LaAgCdAs2 [P3m1, trigonal] was studied in GGA-PBEsol, where its elastic stiffness c13 equals 46.99 GPa, its elastic stiffness c33 equals 114.4 GPa, its elastic stiffness c44 equals 16.06 GPa, its isotropic Poisson ratio (VRH) equals 0.331, its polycrystalline longitudinal sound velocity equals 3.927 km/s and its S-wave velocity of the polycrystalline material equals 1.976 km/s.